r2SCAN run on SiC (P63mc), Mo on Si's site at the C core of the basal 90° Shockley partial, 4H polytype, Burgers vector 1/3⟨1-100⟩, line along ⟨11-20⟩, glide plane (0001), core structure: glide set, with the double-period reconstruction, one defect per 12.3 Å of line (remark: this method missed its lab check in Si; an electronic state is unsure) finished: binding energy to the dislocation (positive = attractive) at a Fermi level 0.48 eV above the VBM = 1.33 eV, binding energy to the dislocation (positive = attractive) at a Fermi level 2.4 eV above the VBM = 2.55 eV
r2SCAN run on Si (Fd3̄m), interstitial vanadium atom at the Frank partial dislocation bounding an extrinsic stacking fault, Burgers vector 1/3⟨111⟩, line along ⟨110⟩, fault plane (111), core structure: 5/7 ring, with every atom fourfold, one defect per 15.4 Å of line (remark: this method missed its lab check) finished: binding energy to the dislocation (positive = attractive) at a Fermi level 0.16 eV above the VBM = 0.42 eV, binding energy to the dislocation (positive = attractive) at a Fermi level 0.42 eV above the VBM = 0.64 eV
dielectric-dependent r²SCAN hybrid on r²SCAN geometries run on C (Fd3̄m), O replacing C at the 90° Lomer dislocation, Burgers vector 1/2⟨110⟩, line along ⟨110⟩, glide plane (001), core structure: 5/7 ring, one defect per 10.1 Å of line (remark: the same calculation in r2SCAN missed its lab check in Si; the crystal between the cell's cores is strongly sheared) finished: defect–dislocation binding energy for q = 0, positive for attraction = 4.36 eV
HSE06 on r²SCAN geometries run on ZnTe (F4̄3m), Cl_Te substitutional defect at a 30° Shockley partial with Zn core, Burgers vector 1/6⟨112⟩, line along ⟨110⟩, glide plane (111), core structure: glide set, unreconstructed, one defect per 17.3 Å of line (remark: the same calculation in r2SCAN missed its lab check in Si; includes the potential of a charged line, which depends on the cell) finished: defect–dislocation interaction energy at EF = Eg/2 above the VBM, attraction counted as positive, charge -1 at the core and +1 in bulk = 0.22 eV, defect–dislocation binding energy for q = +1, positive for attraction = -0.11 eV, defect–dislocation binding energy for q = -1, positive for attraction = 1.57 eV
HSE06 on r²SCAN geometries run on GaAs (F4̄3m), substitutional Si on the As site at the Ga-core undissociated 60° dislocation, Burgers vector 1/2⟨110⟩, line along ⟨110⟩, glide plane (111), core structure: glide set, with a 5/7 ring and a single period, one defect per 16.0 Å of line (remark: the same calculation in r2SCAN missed its lab check in Si; includes the potential of a charged line, which depends on the cell) finished: binding energy to the dislocation (positive = attractive) at a Fermi level 0.17 eV above the VBM = 0.40 eV, binding energy to the dislocation (positive = attractive) at a Fermi level 1.08 eV above the VBM = 0.40 eV
HSE06 on r²SCAN geometries run on GaN (P6₃mc), O_N at a perfect a-type screw dislocation in the basal plane, Burgers vector 1/3⟨11-20⟩, line along ⟨11-20⟩, core structure: shuffle set, in the middle of a six-membered ring, one defect per 12.7 Å of line (remark: the same calculation in r2SCAN missed its lab check in Si) finished: defect–dislocation binding energy for q = +1, positive for attraction = 0.66 eV
RPBE run on Co (P63/mmc), Au on Co's site at the basal ⟨a⟩ edge dislocation, Burgers vector 1/3⟨11-20⟩, line along ⟨1-100⟩, glide plane (0001), one defect per 8.7 Å of line (remark: the same calculation in r2SCAN missed its lab check in other metals) finished: defect–dislocation binding energy, positive for attraction = 0.46 eV
dielectric-dependent r²SCAN hybrid on r²SCAN geometries run on ZnS (F4̄3m), Ag_i at the 30° Zn-core Shockley partial, Burgers vector 1/6⟨112⟩, line along ⟨110⟩, glide plane (111), core structure: glide set, unreconstructed, one defect per 15.2 Å of line (remark: the same calculation in r2SCAN missed its lab check in Si; includes the potential of a charged line, which depends on the cell) finished: defect–dislocation binding energy for q = +1, positive for attraction = 0.18 eV